crystal, symmetry, method, bulk modulus K [GPa]
tetragonal Ti2N2S, "I4/mmm, tetragonal", DFT-PBEsol, 146
cubic MoNiAl2, "Fm-3m, cubic", AM05, 171
monoclinic ordered Rb0.5K0.5PF4, "C2, monoclinic", PET-MAD-S 1.6 (machine-learned potential), 17
cubic Co4Ti3Fe, "Im-3m, cubic", DFT-PBEsol, 184